{"compound": "L12 PtNi3", "system": "Nb_Pt defect, substituted fraction x = 1/8", "method": "r2SCAN", "lattice constant a [Å]": 3.625, "⟨d⟩ from the doped site to its 12 NNs [Å]": 2.555, "lattice volume change on a per-atom basis [%]": 0.173}
{"compound": "Sc3AlO6", "space_group": "Cmc21", "system": "S substituting for O (site 2 of 4), 8.33% S", "method": "HSE06", "calculated largest gap near E_F [eV]": 5.221, "calculated energy gap between occupied and unoccupied states [eV]": 5.221}
{"compound": "Hf2ZrRhAu2Al3", "space_group": "Amm2", "system": "(010)-oriented surface, 5.8 Å thin film", "method": "r2SCAN", "γ_surf [J m⁻²]": 2.10}
{"compound": "HfTiSnS6", "space_group": "Cm", "system": "freestanding sheet, 3-layer", "method": "r²SCAN+D3(BJ)", "remark": "doubtful", "E_vac − E_VBM [eV]": 6.75}
{"compound": "MgFe4Rh5", "space_group": "P4/mmm", "system": "(110)-oriented surface, 6.3 Å thin film", "method": "HSE06", "calculated band gap [eV]": 0.00}
{"compound": "NbW4Mo", "space_group": "C2/m", "system": "(100)-oriented surface, 11.7 Å thin film", "method": "r2SCAN", "γ_surf [J m⁻²]": 3.66}
{"compound": "Ga3AlP3As", "space_group": "Pm", "method": "LDA", "calculated largest gap near E_F [eV]": 1.091, "calculated energy gap between occupied and unoccupied states [eV]": 1.091}
{"compound": "Mg4Ag3In", "space_group": "P4/mmm", "method": "r²SCAN+SOC", "DOS within ~0.4 eV of E_F [states/eV per atom]": 0.260}